## hydroxylated monoclinic HfO2(-111) slab with a terminal OH density of 2.3 nm⁻² and a bridging OH density of 2.3 nm⁻², reaction O-H* + MoO2Cl2 → O-MoO2Cl* + HCl at a full inhibitor layer of (dimethylamino)trimethylsilane (bound by SiMe3(NMe2) + H* → SiC3H9* + C2H7N; 3.1 per nm²), less one molecule per cell,, A = 1.31 nm², P = 10 Pa
transition-state theory on ωB97M-V//r²SCAN+rVV10 results
remark: not checked against measurements; a lower path may exist; from a constrained structure, not a true saddle; the reference layer relaxed to a lower form; the top may be a constrained point on the way into the layer; with estimated vibrations
Arrhenius activation energy of the reaction from the adsorbed state at 400 °C: 1.85 eV
log k (base 10, k in s⁻¹) for the surface reaction from the adsorbed state at 400 °C: -1.1
log kb (base 10, backward reaction, s⁻¹) at 400 °C: 5.8
log10 of the reaction probability at 400 °C: -3.8